With phonons alone in r2SCAN, at 300 K, we obtain for orthorhombic YIn2 [No. 65] an electron mean free path λ at 300 K (r2SCAN) of 8.4 nm.

With phonons alone in r2SCAN, at 300 K, we obtain for tetragonal NiAuZn [No. 99] an electron mean free path λ at 300 K (r2SCAN) of 16.1 nm.

With phonons alone in r2SCAN, at 300 K, we obtain for MgCu2 [Fd-3m] an electron mean free path λ at 300 K (r2SCAN) of 18.6 nm.

With phonons alone in r2SCAN, at 300 K, we obtain for tetragonal titanium trialuminide [No. 139] an electron mean free path λ at 300 K (r2SCAN) of 16.7 nm.

Calculations on ScTiRuB2 [Pmc21] with phonons alone in r2SCAN, at 300 K yield an electron mean free path λ at 300 K (r2SCAN) of 13.9 nm.

With phonons alone in r2SCAN, at 300 K, we obtain for HfTiOs2 [P4/mmm] an electron mean free path λ at 300 K (r2SCAN) of 66.5 nm.

With phonons alone in r2SCAN, at 300 K, we obtain for Li2Si [R-3m] an electron mean free path λ at 300 K (r2SCAN) of 13.3 nm.

With phonons alone in r2SCAN, at 300 K, we obtain for hexagonal TiTaB4 [No. 191] an electron mean free path λ at 300 K (r2SCAN) of 16.3 nm.

With phonons alone in r2SCAN, at 300 K, we obtain for tetragonal RbCu4TeS2 [No. 123] an electron mean free path λ at 300 K (r2SCAN) of 9.5 nm.

Calculations on cubic CaRuH3 [No. 221] with phonons alone in r2SCAN, at 300 K yield an electron mean free path λ at 300 K (r2SCAN) of 65.3 nm.

Calculations on MgAu5 [P-62m] with phonons alone in r2SCAN, at 300 K yield an electron mean free path λ at 300 K (r2SCAN) of 16.8 nm.

With phonons alone in r2SCAN, at 300 K, we obtain for tetragonal MgPd2Cd2 [No. 139] an electron mean free path λ at 300 K (r2SCAN) of 15.3 nm.

With phonons alone in r2SCAN, at 300 K, we obtain for tetragonal LiHfSiAs [No. 129] an electron mean free path λ at 300 K (r2SCAN) of 18.0 nm.

Calculations on trigonal LiYCu2Sb2 [No. 164] with phonons alone in r2SCAN, at 300 K yield an electron mean free path λ at 300 K (r2SCAN) of 18.9 nm.

With phonons alone in r2SCAN, at 300 K, we obtain for tetragonal Li2Mg3As3 [No. 119] an electron mean free path λ at 300 K (r2SCAN) of 3.8 nm.

Calculations on tetragonal LaCu2Al2 [No. 139] with phonons alone in r2SCAN, at 300 K yield an electron mean free path λ at 300 K (r2SCAN) of 6.5 nm.

Calculations on tetragonal RbNa2 [No. 129] with phonons alone in r2SCAN, at 300 K yield an electron mean free path λ at 300 K (r2SCAN) of 13.6 nm.

With phonons alone in r2SCAN, at 300 K, we obtain for Ta2ZnC [P63/mmc] an electron mean free path λ at 300 K (r2SCAN) of 9.0 nm.

Calculations on Ni3In2S2 [R-3m] with phonons alone in r2SCAN, at 300 K yield an electron mean free path λ at 300 K (r2SCAN) of 8.9 nm.

With phonons alone in r2SCAN, at 300 K, we obtain for cubic Sr2IrH6 [No. 225] an electron mean free path λ at 300 K (r2SCAN) of 15.6 nm.

Calculations on hexagonal niobium nitride [No. 189] with phonons alone in r2SCAN, at 300 K yield an electron mean free path λ at 300 K (r2SCAN) of 27.7 nm.

With phonons alone in r2SCAN, at 300 K, we obtain for hexagonal ThRhAl [No. 189] an electron mean free path λ at 300 K (r2SCAN) of 4.4 nm.

With phonons alone in r2SCAN, at 300 K, we obtain for cubic TiCu2Zn [No. 225] an electron mean free path λ at 300 K (r2SCAN) of 8.5 nm.

Calculations on CaAg10P2 [I4/mmm] with phonons alone in r2SCAN, at 300 K yield an electron mean free path λ at 300 K (r2SCAN) of 17.3 nm.